Computed values

Q: What does DFT-HSE06 give for bismuth iron chromium oxide (Bi₃FeCr₂O₁₂) (#15)?
A: The calculated Eg^SOC is 2.83 eV.

Task: estimate the DFT-r2SCAN result for intermetallic Ba₂PdPt₄Ga₃ (#115).
Answer: calculated Eg^SOC 0.00 eV

Task: estimate the DFT-r2SCAN result for intermetallic CeCu₅Au (#62).
Answer: calculated Eg^SOC 0.00 eV

Q: What does DFT-r2SCAN give for zirconium rhodium antimonide (Zr₆RhSb₂) (#189)?
A: The calculated Eg^SOC is 0.00 eV.

Q: What does DFT-r2SCAN give for intermetallic Ba₃Ir₂Zn (#14)?
A: The calculated Eg^SOC is 0.00 eV.

Q: What does DFT-r2SCAN give for Pd₄Te₃Se₂ (#12)?
A: The calculated Eg^SOC is 0.00 eV.

Task: estimate the DFT-r2SCAN result for intermetallic Mg₄Au₃Ga (#123).
Answer: calculated Eg^SOC 0.00 eV

Task: estimate the DFT-HSE06 result for barium strontium tin oxide (BaSr₂SnO) (#123).
Answer: calculated Eg^SOC 0.00 eV

Q: What does DFT-r2SCAN give for HfZrMoPd (P4mm)?
A: The calculated Eg^SOC is 0.00 eV.

Q: What does DFT-r2SCAN give for zirconium gold germanide (Zr₄AuGe) (#124)?
A: The calculated Eg^SOC is 0.00 eV.

Q: What does DFT-HSE06 give for Pd3SbAs (C2/m)?
A: The calculated Eg^SOC is 0.00 eV.

Q: What does DFT-r2SCAN give for intermetallic Ba₂Pt₃AuZn₄ (#115)?
A: The calculated Eg^SOC is 0.00 eV.

Task: estimate the DFT-r2SCAN result for intermetallic Sr₃Pt₃Zn (#63).
Answer: calculated Eg^SOC 0.00 eV

Task: estimate the DFT-r2SCAN result for RhSn4 (Ccce).
Answer: calculated Eg^SOC 0.00 eV

Q: What does r²SCAN+rVV10 give for platinum titanium telluride (PtTi₂Te₆) (#162)?
A: The calculated Eg^SOC is 0.00 eV.

Task: estimate the DFT-r2SCAN result for intermetallic ScHf₅Ru₄ (#123).
Answer: calculated Eg^SOC 0.00 eV

Q: What does DFT-r2SCAN give for MgHf2Pd2 (P4/mbm)?
A: The calculated Eg^SOC is 0.00 eV.

Q: What does r²SCAN+rVV10 give for manganese iridium telluride (Mn₂IrTe₆) (#162)?
A: The calculated Eg^SOC is 0.00 eV.

Q: What does DFT-r2SCAN give for intermetallic Ta₃Fe₂Ru (#123)?
A: The calculated Eg^SOC is 0.00 eV.

Task: estimate the DFT-r2SCAN result for zirconium lead oxide (Zr₃PbO) (#63).
Answer: calculated Eg^SOC 0.00 eV

Q: What does DFT-HSE06 give for Li₂Th₂As₃O (#129)?
A: The calculated Eg^SOC is 0.00 eV.

Q: What does DFT-r2SCAN give for intermetallic Sr₂FeCuSn₄ (#38)?
A: The calculated Eg^SOC is 0.00 eV.

Task: estimate the DFT-r2SCAN result for barium platinum tin germanide (BaPtSnGe₂) (#107).
Answer: calculated Eg^SOC 0.00 eV

Task: estimate the DFT-HSE06 result for platinum silicide (PtSi₆₄) (#215).
Answer: calculated Eg^SOC 0.70 eV

Task: estimate the DFT-r2SCAN result for lanthanum thorium sulfide (LaTh₃S₄) (#65).
Answer: calculated Eg^SOC 0.00 eV

Task: estimate the r²SCAN+U result for indium tungsten oxide (InW₃O₉) (#183).
Answer: calculated Eg^SOC 0.00 eV

Q: What does DFT-HSE06 give for intermetallic Pd₃In₂Bi₂ (#166)?
A: The calculated Eg^SOC is 0.00 eV.

Task: estimate the r²SCAN+rVV10 result for gallium vanadium telluride (GaV₄Te₈) (#216).
Answer: calculated Eg^SOC 0.00 eV

Task: estimate the DFT-r2SCAN result for intermetallic Mn₃RhPt₁₂ (#123).
Answer: calculated Eg^SOC 0.00 eV

Task: estimate the DFT-r2SCAN result for hafnium cobalt arsenide (Hf₇Co₂As₂) (#44).
Answer: calculated Eg^SOC 0.00 eV

Q: What does DFT-r2SCAN give for yttrium iron iridium silicide (Y₂FeIrSi₂) (#115)?
A: The calculated Eg^SOC is 0.00 eV.

Q: What does DFT-r2SCAN give for AcAsO (#63)?
A: The calculated Eg^SOC is 0.00 eV.